Calculated properties

1. In5GaAlN7 (R3m), -1.2% equibiaxial strain in (0001): PBE strain energy per atom 3.738 meV per atom, mean biaxial stress (tension positive) -3.434 GPa
2. BSb, two-dimensional crystal: PBE in-plane ⟨Y2D⟩ 88.04 N/m
3. sphalerite-type CdSe, +0.75% equibiaxial strain in (111): PET-OMat-S (machine-learned potential) strain energy per atom 0.864 meV per atom, mean biaxial stress (tension positive) 0.601 GPa
4. LaCu2 (P6/mmm): PBE (remark: without LO-TO splitting) highest phonon wavenumber at q = 0 (without LO–TO splitting) 167 cm^-1